{"compound": "pristine (100) surface of TiN", "system": "reaction [CHO2]* + Ru(tmm)(CO)3 → [CHO2]Ru(tmm)(CO)2* + CO (Ru(tmm)(CO)3 = tricarbonyl(trimethylenemethane)ruthenium) at a full inhibitor layer of HCOOH (bound by HCOOH → CHO2* + ½ H2; 5.6 per nm²), less one molecule per cell,, supercell area 1.78 nm², p_gas = 10 Pa", "method": "transition-state theory on r²SCAN+rVV10", "remark": "not checked against measurements; with estimated vibrations", "lg(r_net / s⁻¹) per site, competing pathways excluded, T = 150 °C": -13.6, "lg(r_net / s⁻¹) per site, competing pathways excluded, T = 250 °C": -11.4, "lg(r_net / s⁻¹) per site, competing pathways excluded, T = 350 °C": -9.9}
{"compound": "amorphous mixed oxide of indium, gallium and zinc in the atomic proportions 1:3:2", "system": "Ga atom (with a share of the trapped electrons; neighbours O at 1.92, 1.93 and 2.01 Å; nearest metal Zn at 2.44 Å; 1.61 Å from the defect) at an O vacancy (charge 0; the missing O was bonded to 1 Ga and 3 Zn; nearest metals Zn at 1.4 Å, Ga at 1.6 Å, Zn at 2.0 Å, Zn at 2.0 Å and Ga at 3.1 Å)", "method": "HSE06 on r²SCAN geometries", "remark": "such values missed their lab check; a learned potential made the glass; the sign means little, as η is near 1", "⁷¹Ga quadrupolar coupling constant C_Q [MHz]": -15.0, "η (EFG)": 0.89}
{"compound": "the MnP-type NiSi(010) / 4 atomic planes of rock-salt TiN(001) / MnP-type NiSi(010) junction", "system": "listed from the bottom up, matched at 5:16:5 surface cells, strained by up to 3%, each crystal's close-packed rows turned from the last one's by 3° then 3°", "method": "DFT (r2SCAN)", "remark": "an idealized interface; a lower structure may exist", "areal net Bader charge density of the lower NiSi slab [e/nm²]": 0.1, "Bader charge transfer per unit area, TiN (positive when the TiN donates electrons) [e/nm²]": 0.3, "Bader-partitioned net charge per unit area of the upper NiSi [e/nm²]": -0.4}
{"compound": "amorphous mixed oxide of indium, gallium and zinc in the atomic proportions 5:1:6", "system": "In atom (neighbours O at 2.04, 2.05, 2.07 and 2.17 Å; nearest metal Zn at 2.92 Å; 2.27 Å from the defect) at an O vacancy (charge +1; the missing O was bonded to 1 In and 2 Zn; nearest metals Zn at 1.9 Å, Zn at 1.9 Å, In at 2.3 Å, Zn at 2.8 Å and Zn at 3.1 Å)", "method": "DFT (r2SCAN)", "remark": "a learned potential made the glass; it may ionize in a larger cell; this form is never the stable one in HSE06", "s-orbital spin population in the atom's PAW sphere [electrons]": 0.007, "atomic p spin population (PAW sphere) [electrons]": 0.007, "local d spin magnetization in the PAW sphere [electrons]": 0.005}
{"compound": "In2O3(111) (bixbyite, Ia-3, fluorinated surface, 3.4 F/nm²)", "system": "ligand transfer F* + Al(CH3)3 → CH3* + AlF(CH3)2, which hands CH3 to a top In atom (originally bonded to 3 O and 3 F), surface area of 1.78 nm² per cell", "method": "r²SCAN+rVV10", "length of the newly formed C-In bond in the product [Å]": 2.20}
{"compound": "YPd2Si2", "space_group": "#139", "system": "r2SCAN-optimized geometry", "method": "LAK + Boltzmann transport with a constant mean free path", "remark": "not checked against measurements", "transverse Lorentz-force magnetoresistance Δρ/ρ (mean over three axes, B × MFP = 100 T nm) [%]": 0.73, "transverse Lorentz-force magnetoresistance Δρ/ρ (mean over three axes, B × MFP = 1000 T nm) [%]": 23, "longitudinal orbital magnetoresistance Δρ/ρ at Bℓ = 100 T nm, averaged over three axes [%]": 0.30, "longitudinal orbital magnetoresistance Δρ/ρ at Bℓ = 1000 T nm, averaged over three axes [%]": 12}
{"compound": "gaseous MoCl2(NH2)", "system": "name: amidodichloromolybdenum", "method": "r²SCAN-D4//ωB97X-D3(BJ)", "remark": "not checked against measurements", "vertical ionisation energy (VIE) [eV]": 8.33, "adiabatic IE [eV]": 8.08, "vertical electron affinity [eV]": 0.87, "adiabatic electron affinity (EA_a) [eV]": 1.42, "negative-ion vertical detachment energy [eV]": 2.54}
{"compound": "single In atom on freestanding pristine monolayer HfS2 in the 1T phase", "method": "rev-vdW-DF2 on r²SCAN+rVV10 geometries", "remark": "not checked against measurements; may not be converged", "activation energy for penetration of the sheet from the site where it lands [eV]": 5.45}
{"compound": "α-cristobalite SiO2(101) surface with a single-silanol density of 4.9 nm⁻²", "system": "reaction Mo(CO)6 → Mo(CO)5* + CO (neutral ligand's displacement), A = 1.63 nm² per surface cell", "method": "HSE06-D3(BJ)//r²SCAN+rVV10", "remark": "not checked against measurements", "adsorption energy before reaction (negative if bound) [eV]": -0.61, "reaction energy ΔE, separated reactants → separated products [eV]": 0.34, "reaction energy from separated reactants to adsorbed products, before desorption [eV]": 0.14, "energy required to desorb the gaseous product [eV]": 0.20}
{"compound": "reaction Mo(N(CH3)2)4(NH3)* → Mo(HN(CH3)2)(N(CH3)2)3(NH2)* on Mo/N-terminated β-Mo2N(001)", "method": "RPBE//rev-vdW-DF2", "remark": "only an estimate, as no saddle converged", "E_a from the adsorbed reactant [eV]": 0.43}
{"compound": "intermediate in the aqueous cleavage of the Si-Br bond of Si(SiH3)3-Br (a cluster model of silicon after a halogen's etch) by F⁻", "system": "3 further explicit waters, etchant at 1 mol/L, associative path; at this point: adduct", "method": "B3LYP-D4/C-PCM", "interatomic distance r(Si-Br) for the bond to the departing group [Å]": 2.984, "new-bond length d(Si–F) [Å]": 1.712, "entering group–reaction centre–leaving group bond angle [deg]": 177}
{"compound": "InAs:Si (F-43m, [Si] = 1.1×10²¹ cm⁻³, 6.25% of the As sublattice)", "system": "neutral dopant repeated periodically, cell clamped at the dopant-free r2SCAN+rVV10 lattice, SO coupling ignored", "method": "LAK on r²SCAN geometries", "remark": "not checked against measurements", "E_VBM − E_F (pristine host, rigid bands, equal hole concentration) [eV]": 0.273, "DOS(E_F) of the pristine host under equivalent rigid-band hole doping [per eV per cm³]": 6.5e+21}
{"compound": "amorphous Si2N2O", "system": "reaction Si-O + H2O → Si-OH + H-O of one molecule with one Si-O bond, at one 1.64 Å bond picked as typical, with the attacked Si bonded to 1 O and 3 N, and the leaving O to 2 Si at an angle of 128° to the bond", "method": "r²SCAN on r²SCAN+rVV10 geometries", "remark": "barely checked against measurements; a learned potential made the glass; probably about 0.2 eV too low, to judge by coupled cluster on molecules; the attacked bond doesn't fully break", "E_TS (vs. free gas + empty glass) [eV]": 2.61, "transition-state energy above the molecule's lowest state beside the bond [eV]": 2.56}
{"compound": "amorphous In-Ga oxide (In:Ga = 1:5)", "system": "Ga atom (bonded to 5 O; 3.92 Å from the defect) at an O vacancy (charge 0; the missing O was bonded to 3 Ga; nearest metals Ga at 1.5 Å, Ga at 1.6 Å, Ga at 2.3 Å, In at 3.1 Å and Ga at 3.4 Å)", "method": "DFT (r2SCAN)", "remark": "such values missed their lab check; a learned potential made the glass", "⁷¹Ga quadrupolar coupling constant C_Q [MHz]": -15.4, "η (EFG)": 0.74}
{"compound": "aluminum arsenide (AlAs)", "system": "Mg incorporated on the Al sublattice, -1 charge state, excluding phonon scattering by free carriers", "method": "HSE06 (partly with r²SCAN force constants) + T-matrix and Boltzmann transport", "remark": "the same calculation in r2SCAN missed its lab check on dopants that give free carriers; the defect's scattering is probably a little low", "lattice thermal conductivity at room temperature for a defect concentration of 1 × 10¹⁷ cm⁻³ [W m⁻¹ K⁻¹]": 100, "κ_ph (T = 300 K, n_def = 1 × 10¹⁸ cm⁻³) [W m⁻¹ K⁻¹]": 98.7, "lattice heat conductivity for 1 × 10¹⁹ defects per cubic centimeter at room temperature [W m⁻¹ K⁻¹]": 88.7, "lattice thermal conductivity at room temperature for a defect concentration of 1 × 10²⁰ cm⁻³ [W m⁻¹ K⁻¹]": 54.6, "phonon heat conductivity for 1 × 10²¹ defects per cubic centimeter at room temperature [W m⁻¹ K⁻¹]": 22.5}
{"compound": "dissociative (e,2e) reaction of gas-phase WO2Br2 leading to neutral WO2Br and the Br⁺ ion", "method": "CCSD(T)//ωB97X-D3(BJ)", "remark": "not checked against measurements; some of this molecule's thresholds have a large triples correction", "thermodynamic threshold (T = 0 K) [eV]": 15.60}
{"compound": "layered hexagonal GaN doped with 50 cat% Sc, held flat", "system": "Ga24Sc24N48 SQS supercell, one configuration, coherent with wurtzite (0001) at +2% biaxial strain", "method": "HSE06 on r²SCAN+rVV10 geometries", "remark": "not checked against measurements", "ΔE relative to the wurtzite film [meV per formula unit]": 98.1}
{"compound": "pair of neutral V and Zr atoms in vacuum", "system": "lowest electronic state found, head-on collision, vs. center-of-mass energy", "method": "scalar-relativistic MP2", "remark": "not checked against measurements; less sure, as one determinant describes the pair poorly; far from CCSD(T), as second order isn't enough", "classical turning point at 1 eV [Å]": 1.516, "classical turning point at 3 eV [Å]": 1.483}
{"compound": "the gas-phase dissociative ionization e⁻ + CHI2 → CI2⁺ + H + 2 e⁻", "method": "r²SCAN-D4//ωB97X-D3(BJ)", "remark": "not checked against measurements", "thermodynamic threshold (T = 0 K) [eV]": 11.86}
{"compound": "amorphous InGaZnO4 cooled from the melt at 270 K/ps", "system": "Ga atom (with a share of the trapped electrons; neighbours O at 1.87, 1.91 and 1.91 Å; nearest metal In at 2.88 Å; 1.59 Å from the defect) at an O vacancy (charge 0; the missing O was bonded to 2 In, 1 Ga and 1 Zn; nearest metals Ga at 1.6 Å, In at 1.9 Å, Zn at 2.0 Å, In at 2.3 Å and In at 3.6 Å)", "method": "DFT (r2SCAN)", "remark": "not checked against measurements; a learned potential made the glass; with the core hole its sign may differ", "initial-state Ga 1s core-level shift (CLS) from the mean Ga binding energy in the defect-free film [eV]": 0.13, "change in the atom's initial-state Ga 1s binding energy on introducing the defect [eV]": 0.28}
{"compound": "hexagonal lanthana", "space_group": "#164", "system": "O vacancy defect, 6-coordinate O site, mean O–La bond length 2.73 Å, spin-only moments 1 μB (charge +1) and 0 μB (charge 0)", "method": "HISS", "remark": "such values missed their lab check", "emission bandwidth at 0 K for electron capture by a center of charge +1 [eV]": 0.40}
{"compound": "three-coordinate N bonded to three C atoms in place of a dangling-bond Si near the boundary between SiO2 and the ±(0001) faces of 4H-SiC", "system": "0.8 Å deep in 4H-SiC, interface 1, Si-face (0001) 4H-SiC/SiO2", "method": "TASK", "remark": "one site in one model; shallow levels aren't counted", "lowest-formation-energy charge state with the Fermi level at the valence band edge of 4H-SiC [e]": 1, "thermodynamically stable charge state with the Fermi level at the 4H-SiC CBM [e]": -1}
{"compound": "gallium nitride (GaN)", "system": "As incorporated on the N sublattice, defect charge +1, spin moment 1 μ_B, 1×10²⁰ defects per cm³, phonon-electron scattering not included", "method": "PBEsol (partly with r²SCAN force constants) + T-matrix and Boltzmann transport", "remark": "the same calculation in r2SCAN missed its lab check on dopants that give free carriers; the defect's scattering is probably a little low; leaves out scattering by the defect's spin or reorientation; rough, as its electronic state depends on the k-points; sensitive to a small gap between the defect's levels", "average phonon-defect scattering rate at 1 THz [ns⁻¹]": 0.31, "average phonon-defect scattering rate at 1.5 THz [ns⁻¹]": 1.9, "average phonon-defect scattering rate at 2 THz [ns⁻¹]": 8.5, "average phonon-defect scattering rate at 3 THz [ns⁻¹]": 190, "average phonon-defect scattering rate at 4 THz [ns⁻¹]": 98, "average phonon-defect scattering rate at 6 THz [ns⁻¹]": 75}
{"compound": "gaseous NbF4Cl", "system": "name: chlorotetrafluoroniobium", "method": "ωB97X-D3(BJ)", "Nb Hirshfeld charge [e]": 1.06, "least positive Hirshfeld partial charge among the fluorine atoms [e]": -0.25, "Hirshfeld charge of the most positive fluorine atom [e]": -0.22, "Cl Hirshfeld charge [e]": -0.12}